- monoclinic Pd₈Cu₂In(100) surface (C2/m), 13.2 Å thick: r2SCAN+SOC (remark: doubtful: it includes the strain energy of another functional's geometry) surface energy 1.8 J/m²
- tetragonal TiCo₂Ni (P4/mmm): r2SCAN (remark: doubtful) density of states within about 0.4 eV of the Fermi level 0.518 states/eV per atom, spin polarisation near the Fermi level -82.98 %, largest spin moment on one atom 1.338 μB
- tetragonal NbMoN (P4/nmm): mBEEF density of states within about 0.4 eV of the Fermi level 0.308 states/eV per atom
- monoclinic ZrS₂Br₂ (C2/m), freestanding sheet, 3-layer stack: HISS theoretical smallest direct gap 2.858 eV
- Co4Ni (Immm), (001) surface, 6.1 Å film: PBEsol net magnetic moment 1.5 μB per atom
- tetragonal Y₂Sn₃Sb (I4₁/amd), neutral Y antisite on the Sn site (12-fold site), 24-atom supercell, elemental reference states: LAK (remark: doubtful: it includes the strain energy of another functional's geometry) formation energy 1.1 eV
- cubic Ti₂CrIr (Fm-3m): PBEsol net magnetic moment 0.1 μB per atom
- tetragonal Zr₆Pb₂O (P4/mnc), neutral Pb vacancy, 36-atom supercell, elemental reference states: r2SCAN+rVV10 formation energy 3.7 eV
- Co2Pt6Ni (Fmmm), neutral Co-on-Pt antisite (next to 2 Co, 2 Ni and 8 Pt), 27-atom cell, from the pure elements: r2SCAN formation energy 0.1 eV
- cubic ZrNbW₄ (F-43m), neutral W vacancy, 24-atom supercell, elemental reference states: PET-OMAD-S (machine-learned potential) formation energy 3.4 eV
- orthorhombic FeAl₆ (Cmcm), Sc atom occupying an Al lattice site (site 2 of 3), on 1 of 24 sublattice sites: r2SCAN density of states within about 0.4 eV of the Fermi level 0.316 states/eV per atom
- tetragonal Hf₂Sb(001) surface (I4/mmm), 18.9 Å thick: LDA density of states within about 0.2 eV of the Fermi level 1.119 states/eV per atom
- monoclinic ZrSnS₄ (Cm), freestanding sheet, 2-layer stack: LDA electron affinity 6.5 eV
- TaTi5WCo5 (Imm2): EAM (force field) volume 15 Å³ per atom
- monoclinic NiV₂Se₄(010) surface (C2/m), 8.3 Å thick: r2SCAN+rVV10 work function 5.0 eV
- Mg8Ag6Sn (R-3), (0001) surface, 11.2 Å film: LDA (remark: doubtful: it includes the strain energy of another functional's geometry) surface energy 0.9 J/m²
- trigonal K₂Hg₂AsSb (P3m1): PBEsol shear modulus (Hill average) 16.01 GPa, Young's modulus (Hill average) 39.65 GPa, elastic constant C11 79.99 GPa, elastic constant C12 32.05 GPa, elastic constant C13 8.07 GPa, elastic constant C33 23.03 GPa
- monoclinic RbInP (C2/m), neutral In vacancy, 36-atom supercell, elemental reference states: HSE06 (remark: doubtful: it includes the strain energy of another functional's geometry) formation energy 2.9 eV
- tetragonal HfCo₂B₂ (I4/mmm), Rh atom occupying a Co lattice site, doped with 25% rhodium: r2SCAN lattice constant a 3.514 Å, lattice constant c 8.512 Å, mean distance from the doped site to its 4 nearest neighbours 2.161 Å, change in volume per atom 5.074 %
- tetragonal KLi₂F₃(100) surface (I4/mmm), 3.8 Å thick: HSE06 surface energy 0.4 J/m²
- Au (R-3m): rVV10 density of states within about 0.4 eV of the Fermi level 0.294 states/eV per atom
- trigonal Hf₆In₂N (P-3m1): PET-OMAD-S (machine-learned potential) elastic constant C44 53.01 GPa, Poisson's ratio (Hill average) 0.304, longitudinal speed of sound in a polycrystal 3.839 km/s, transverse speed of sound in a polycrystal 2.038 km/s, elastic Debye temperature 254.1 K
- orthorhombic SrCaMnSe₃ (Cmcm), Cl atom occupying a Se lattice site (6-fold site), on 1 of 18 sublattice sites: r2SCAN (remark: not the ground state) net spin moment of the cell 29 μB, largest spin moment on one atom 4.270 μB
- cubic Nb₃Te (Pm-3n), P atom occupying a Te lattice site, on 1 of 8 sublattice sites: r2SCAN density of states within about 0.4 eV of the Fermi level 0.465 states/eV per atom
- AuGaTe2 (Ibam), sheet, 2 layers: PBEsol+D3 hole mass (harmonic mean over directions) 0.210 m_e
- monoclinic Hf₂Zr₂S₇Te (Pm), Se atom occupying a S lattice site (site 3 of 7), on 1 of 14 sublattice sites: r2SCAN (remark: doubtful: it includes the strain energy of another functional's geometry) substitution energy 0.4 eV
- monoclinic RbGeH₃ (P2₁/m): PBEsol hole mass (harmonic mean over directions) 1.177 m_e, shear modulus (Hill average) 7.07 GPa, Young's modulus (Hill average) 17.80 GPa, highest zone-centre vibration of the computed cell 1725 cm⁻¹, Poisson's ratio (Hill average) 0.259, longitudinal speed of sound in a polycrystal 2.693 km/s
- tetragonal Nb₄SiBi₂(100) surface (I4/mcm), 10.5 Å thick: GAM work function 4.0 eV
- orthorhombic Sb₄SeTe₅(100) surface (Imm2), 4.3 Å thick: HSE06 theoretical band gap 0.0 eV
- InAlAsSb (P3m1), Pb substituting for In (next to 1 As and 3 Sb), 1 in 8: r2SCAN lattice constant a 4.329 Å, lattice constant c 14.37 Å, mean distance from the doped site to its 4 nearest neighbours 2.864 Å, change in volume per atom 1.158 %
- InAlBP3 (Imm2): HSEsol theoretical band gap 1.1 eV
- Pd8CdAu7Bi2 (Cm): HSE06 (remark: doubtful: it includes the strain energy of another functional's geometry) formation energy -0.2 eV per atom